When a sheet of CoCrS2Br2 in Pmm2 (2 layers) is calculated with rev-vdW-DF2 (remark: doubtful), the work function φ is 5.84 eV. We ran GGA-PBEsol on the (100) surface plane of cassiterite (SnO$_{2}$) (4.8 Å film) and found that its ionization potential is 8.04 eV. Experiment gives SnO2 (P42/mnm) an ionisation energy of 8.6 eV. We ran r²SCAN on InLiCs$_{2}$Cl$_{6}$ in R-3m and found that its formation energy is -1.95 eV per atom. We ran HSE on a $\mathrm{Vac_{N}}^{0}$ center (next to 3 Si) in Zr$_{3}$Si$_{3}$N$_{8}$ in R3 (28-atom cell) and found that its theoretical largest eigenvalue gap in the neighborhood of the Fermi level is 1.617 eV, its theoretical energy of the lowest unoccupied state relative to the highest occupied state is 0.000 eV, its total spin moment m$_{s}$ of the cell is 1 Bohr magnetons and its maximum spin magnetic moment on a single atom is 0.080 Bohr magnetons.